{"compound": "HfZrSi", "space_group": "Ima2", "method": "DFT (r2SCAN)", "energy of formation [eV per atom]": -0.80}
{"compound": "La2PdGa7", "space_group": "P-4m2", "method": "DFT (r2SCAN)", "mean Bader charge (La) [e]": 1.48, "mean Bader charge (Pd) [e]": -0.90, "mean Bader charge (Ga) [e]": -0.29}